Computed values

We ran DFT-HSE06 on TaV₃Ga₂C₂ [P3m1, #156] (remark: without LO-TO splitting) and found that its ω_max(Γ) is 703 cm-1.

When KRhF₆ [R3̄, #148] (at p = 10 GPa) is calculated with DFT-PBEsol (remark: without LO-TO splitting), the ω_max(Γ) is 661 cm-1.

We ran MACE-MPA-0 (machine-learned potential) on BaSrCu₃O₅ [Amm2, #38] ((001) biaxial strain, ε = -1%) (remark: without LO-TO splitting) and found that its ω_max(Γ) is 542 cm-1.

When H₂SeCl [P1, #1] (at p = 8 GPa) is calculated with DFT (LDA) (remark: without LO-TO splitting), the ω_max(Γ) is 2179 cm-1.

We ran PET-OMat-S (machine-learned potential) on NaAgGa₂Te₄ [I4̄, #82] (-2.25% biaxial strain parallel to (001), zero out-of-plane strain) (remark: without LO-TO splitting) and found that its ω_max(Γ) is 206 cm-1.

We ran DFT-PBEsol on SrZnO₂ (strontium zinc oxide) [R3̄m, #166] (at p = 3 GPa) (remark: without LO-TO splitting) and found that its ω_max(Γ) is 780 cm-1.

When Ta₂Si (ditantalum silicide) [I4/mcm, #140] (uniaxially strained by +2.4% along [100]) is calculated with DFT-r2SCAN (remark: without LO-TO splitting), the ω_max(Γ) is 441 cm-1.

We ran DFT-PBEsol on BaCuSn [Imm2, #44] (remark: without LO-TO splitting) and found that its ω_max(Γ) is 148 cm-1.

We ran DFT-r2SCAN on ordered Sr₀.₂₅Ca₀.₇₅O [Pm3̄m, #221] ((001) biaxial strain, ε = +1%) (remark: without LO-TO splitting) and found that its ω_max(Γ) is 413 cm-1.

When In₃Al₃P₂As₄ [P3m1, #156] is calculated with DFT-PBEsol (remark: without LO-TO splitting), the ω_max(Γ) is 424 cm-1.

When Cs₂KAuF₆ [Fm3̄m, #225] (in the unit cell of Cs₂KCuF₆) is calculated with DFT-r2SCAN (remark: doubtful: the cells may be in different spin or electronic states, so their differences needn't come from the stated change; without LO-TO splitting), the ω_max(Γ) is 529 cm-1.

We ran DFT-PBEsol on Al2InP3 [P6322] (-3.6% biaxial strain in the (10-10) plane, other dimensions held) (remark: without LO-TO splitting) and found that its ω_max(Γ) is 397 cm-1.